Simulation summary

We ran DD-RSH-CAM on Feᵢ in ferroelectric LiTaO₃ (remark: a lower state may be missing; a further charge may be stable; this method missed its lab check) and found that its q_min (lowest stable charge state) is 0.00 e.
We ran LAK on r2SCAN geometries on an O atom (bonded to 1 Ga and 2 Zn; 3.44 Å from the defect) at an O vacancy holding one H (charge -1; as H on metal; the missing O was bonded to 1 Ga and 3 Zn; nearest metals Zn at 1.3 Å, Ga at 1.7 Å, Zn at 2.0 Å, Zn at 2.1 Å and Zn at 3.2 Å) in amorphous Ga-Zn-O with Ga:Zn = 1:2 (remark: such values missed their lab check; a learned potential made the glass; it may ionize in a larger cell; metals trap two of the electrons, and in HSE06 such forms are almost never as stable as charge +1) and found that its C_Q(¹⁷O) is 3.97 MHz.
We ran r2SCAN-D4//ωB97X-D3(BJ) on the gas-phase dissociative ionization e⁻ + MnCp(CO)2(PH3) → Mn(CO)2(PH3) + Cp⁺ + 2 e⁻ (remark: not checked against measurements; the double hybrid and the other functionals disagree) and found that its 0 K thermochemical limit for the reaction is 12.89 eV.
We ran r2SCAN on F trapped at a vacancy of Ti in TiB2 (P6/mmm) (F next to 1 B) and found that its nearest F–B separation is 1.56 Å and its F offset from the closest perfect-lattice Ti position (a vacancy) is 1.17 Å.
When an O atom (in C12H21O2Ti; bonded to C and Ti; accepting an H bond from O; one of 2 alike) of the adsorbed product of the step O-H* + Ti(C5Me5)(OMe)3 → O-Ti(C5Me5)(OMe)2* + MeOH on hydroxylated anatase TiO₂(001) at a terminal OH coverage of 4.7 nm⁻² (coverage 0.78 per nm²) is calculated with r2SCAN+rVV10 (remark: the real surface's full reconstruction is left out; the product may have lower forms), the O–C bond length is 1.41 Å, the O–Ti bond length is 1.85 Å, the accepted H-bond length (H···acceptor, O donor) is 2.09 Å and the z coordinate relative to the highest non-hydrogen atom of the slab without adsorbate is 1.9 Å.
We ran r2SCAN+rVV10 on H₂O₂ on W(110) with one threefold-hollow O per two surface W atoms in a (2×1) arrangement (coverage 0.88 per nm², intact) (remark: at best metastable, as a reacted form is lower in r2SCAN+rVV10) and found that its surface deformation energy is 0.12 eV, its adsorbate strain energy (distortion/interaction analysis) is 0.05 eV, its E_int between the deformed adsorbate and surface is -1.07 eV, its nonlocal vdW term of the adsorption energy is -0.26 eV, its ΔE_ZPE on adsorption is 0.06 eV and its largest harmonic wavenumber of the adsorbed species is 3592 cm-1.
We ran LAK on r2SCAN geometries on Zn₂SnO₄ (P₄₁₂₂), with 6.25% of O replaced by Cl (3.1 × 10^21 cm^-3) (periodic array of neutral dopants, site beside 3 Zn and 1 Sn, at the undoped r2SCAN lattice, no spin-orbit coupling) (remark: the same calculation in HSE06 missed its lab check) and found that its Fermi level relative to the valence band maximum is 4.171 eV, its blue shift of the absorption edge is 1.907 eV, its m*e,opt is 0.609 m₀ and its unscreened plasma frequency is 2.64 eV.
When a 3-atom Al cluster on hydroxylated monoclinic HfO2(-111), with 2.3 terminal OH and 2.3 bridging OH per nm² (lowest form found, unreacted with the surface) is calculated with r2SCAN+rVV10 (remark: this method missed its lab check; rests on an intact structure that is metastable against reacting with the surface), the energy per atom to break the cluster up completely into isolated adatoms on the surface is 0.15 eV, the dissociation energy for loss of one atom as an isolated adatom is 0.61 eV, the E/atom above the bulk metal is 1.14 eV and the energy released per atom on forming the adsorbed cluster from free gas-phase atoms (positive if exothermic) is 2.60 eV.
We ran HSE06 on the C_Si-C_Si associate in 3C-SiC (in its lowest form at each charge) (remark: the pair may not be bound; a charge isn't stable at this strain; not checked against measurements) and found that its (+1/0) charge transition level above the VBM at -1.5% hydrostatic volume change is 0.126 eV and its charge transition level ε(+1/0) relative to the VBM at -2% biaxial strain in the (001) plane, most favorable defect orientation is -0.001 eV.
We ran r2SCAN on Ru at the Σ9 (114)[1-10] symmetric tilt grain boundary in fcc Ir (substituting for Ir 3.0 Å from the boundary plane, one solute atom per 1.25 nm²) (remark: this method missed its lab check) and found that its segregation energy ΔE_seg from a bulk Ir substitutional site (negative if bound) is 0.07 eV.
We ran ωB97M-V//ωB97X-D3(BJ) on the gas-phase oxidative addition of CH₄ to Ir(acac) giving IrH(acac)(CH₃) (acac: acetylacetonate) and found that its κ_Eckart (highest TS, 100 °C) is 1, its κ_Eckart (highest TS, 200 °C) is 1, its κ_Eckart (highest TS, 300 °C) is 1 and its κ_Eckart (highest TS, 400 °C) is 1.
When an ordered monolayer of the sulfonic acid C6H6O3S (R-SO3H → RSO3* + ½ H2, R = phenyl) on bare TiN(100) (3.74 molecules per nm², 1 per cell) is calculated with r2SCAN+rVV10 on rev-vdW-DF2 geometries (remark: this kind of calculation missed its lab check; such changes were mostly too negative), the work function shift ΔΦ on coating is 0.60 eV.